DFT results

[r2SCAN+rVV10] tetragonal (P42/nmc) ZrO2 co-doped with 3.12 at.% Al and 3.12 at.% V (cation basis), stress-free, one quasi-random Zr30AlVO64 cell: volume per cation = 33.45 Å^3
[LAK ΔSCF on r2SCAN geometries] Ru(0001)/a-SiO2/Ru(0001) stack with 1.1 extra O atoms per nm², O atom (bonded to 1 Si at 1.66 Å, 1 Al at 1.88 Å and 1 Ru at 2.20 Å; bonded to the added Al; 1.6 Å into the amorphous SiO2 from the electrode's outer plane) at Al on Ru's site (in the electrode's outer plane) in a stack (remark: atoms' shifts narrowly missed their lab check; one small model of the interface; the oxide's binding energies are probably too high): O 1s BE (vs. E_F, calibrated to one measured line) = 530.77 eV
[rev-vdW-DF2] reaction Ir(cyclo[CCH2CH2CHCHCH2CH2CH])(EtCp)* → Ir(EtCp)* + cyclo[CCH2CH2CHCHCH2CH2CH]* on Si-terminated IrSi(011) (axes b < a < c) (remark: the barrier may be far too high, as the path may not begin at the reactant's lowest pose): Ir-C bond length in the transition state (breaking bond) = 2.63 angstrom, modulus of the imaginary harmonic frequency of the transition structure on a rigid slab = 170 cm-1, q_ads(TS), net Bader charge = -1.47 e, ZPE correction to E_a,fwd = -0.12 eV
[PBEsol ΔSCF on r2SCAN+rVV10 geometries] fluorinated wurtzite ZnO(10-10) slab, 11.9 F per nm², C atom (in C5HF6O2; bonded to 3 F and C; one of 2 alike) of reacted hexafluoroacetylacetone (enol) (split into C5HF6O2 (on Zn) and H (on O)), coverage 0.75 per nm² (remark: its lab check passed, but had no case like this; the surface is metastable, as it has a lower form; other products may be lower): C 1s BE (vs. E_vac of the adsorbate-free surface, one-point calibration to experiment) = 297.97 eV
[DD-r2SCAN] zinc-blende GaAs (space group F-43m), Si on As's site next to a vacancy of As, net spin 0 μB at charge 0 and 1 μB at charge -1 (remark: one charge is never the lowest (negative U); such barriers missed their lab check, and real ones can be far lower): ΔE_b for electron capture, q = 0 (classical, from potential energy curves along the configuration coordinate) = 0.02 eV, Marcus barrier for conduction-band electron capture by the 0 charge state = 0.01 eV
[RPBE on rescaled r2SCAN geometries] Mo (space group Im-3m), free-standing (111) slab, 1.18 nm thick,, 13 atomic layers, with 5.8 H atoms/nm² adsorbed in an ordered layer on the top face: DOS at E_F per conductor atom = 0.751 states/(eV atom)
[r2SCAN on HSE06 geometries] 4H-SiC, S_C–v_C pair, 4H polytype, charge +1, spin 1/2, on the hexagonal site of C and the quasi-cubic site of C, about Cs symmetry, nucleus: C with 4 Si at 1.87 to 2.01 Å, 3.46 Å from the atom with the most spin, mean of 2 alike: spin density integrated over the atom's Voronoi cell = 0.049 electrons
[LAK ΔSCF on r2SCAN geometries] amorphous In-Ga-Zn-O (In:Ga:Zn = 2:1:1), In atom (with a share of the trapped electrons; neighbours O at 2.11, 2.18, 2.24, 2.33 and 2.38 Å; nearest metal Ga at 2.65 Å; 1.95 Å from the defect) at an O vacancy with one H 2.9 Å away (charge -1; as H on metal; the missing O was bonded to 2 In, 1 Ga and 1 Zn; the metals nearest to the vacant site are Ga at 1.6 Å, In at 1.9 Å, Zn at 2.3 Å, In at 2.3 Å and Zn at 3.0 Å) (remark: not checked against measurements; a learned potential made the glass; it may ionize in a larger cell; metals trap two of the electrons, and in HSE06 such forms are almost never as stable as charge +1; without the cell's charged background, about 0.2 eV higher per unit of positive charge): In 3d core-level binding energy shift relative to the In average in the defect-free film = -0.70 eV
[r2SCAN+rVV10//rev-vdW-DF2] Ru(acac)2(CO)2* → Ru(acac)(CO)2* + acac* (acac = acetylacetonate) on Ru(10-15) with a preadsorbed CH3 layer of 4.1 per nm², 1.69 nm² cell, acac: acetylacetonate (remark: the same calculation in rev-vdW-DF2 missed its lab check on clean surfaces' barriers; DFT didn't follow the whole path): forward barrier E_a,fwd, referenced to the adsorbed reactant = 0.54 eV
[r2SCAN+rVV10] wurtzite-phase Al0.67Sc0.33N(0001) layer between two platinum (111) contacts held at the same potential, 8 cation planes thick, ordered alloy with zigzag chains of the rarer cation, fcc Pt strained to fit the film, abrupt single-domain model, polarized from bottom to top, with one N vacancy in the layer of cation plane 3 from the bottom, one per 55 Å², neutral cell, planes counted from the interface that the polarization points away from (remark: not checked against measurements): mean cation Bader charge q_Bader in cation plane 1 = 2.23 e, mean cation Bader charge q_Bader in cation plane 2 = 2.14 e, mean cation Bader charge q_Bader in cation plane 3 = 2.05 e, mean cation Bader charge q_Bader in cation plane 4 = 2.23 e, mean cation Bader charge q_Bader in cation plane 5 = 2.23 e, mean cation Bader charge q_Bader in cation plane 6 = 2.23 e
[r2SCAN+rVV10 on rev-vdW-DF2 geometries] (111) face of bare rhodium, ordered monolayer of the phosphonic acid C10H6F17O3P (R-PO(OH)2 → RPO3H* + ½ H2, R = 1H,1H,2H,2H-perfluorodecyl), 3.22 molecules per nm², 2 per cell (remark: this kind of calculation missed its lab check; such changes were mostly too negative): Φ_coated − Φ_uncoated = -0.59 eV
[ωB97M-V//r2SCAN+rVV10] unpassivated β-Ga2O3(010), reaction TiCl4 → TiCl3* + Cl* (dissociative adsorption), 1.37 nm² cell (remark: not checked against measurements): reaction energy at the most stable site found, from separated reactants to product = -4.63 eV